DFT results

When a parallel bilayer of InSe in AbbA BccB stacking (at +2% biaxial strain, sites lettered from the bottom, anions in capitals) is calculated with rev-vdW-DF2 with spin-orbit coupling (remark: not checked against measurements), the valence band edge Ev relative to the upper vacuum level (at fractional position 0.19 along the line from Γ to K) is -5.738 eV, the share of the VBM partial charge density in layer 1 from the bottom is 51 %, the share of the VBM partial charge density in layer 2 from the bottom is 49 %, the EC(Γ) − E_vac,top is -5.097 eV, the proportion of the conduction-band-edge state localised in layer 1 from the bottom is 47 % and the proportion of the conduction-band-edge state localised in layer 2 from the bottom is 53 %.
We ran r²SCAN+rVV10 on the 180° domain wall on (010) in polar orthorhombic (Pca21) ZrO2 (with the tetragonal pattern reversed and the polar layers in register, which is locally Pbca, at -3% biaxial strain across the polar axis) and found that its Zr mean bond length (domain interior) is 2.135 Å, its mean Zr bond length at the domain wall is 2.133 Å and its average Zr bond length in the activated state for wall propagation is 2.121 Å.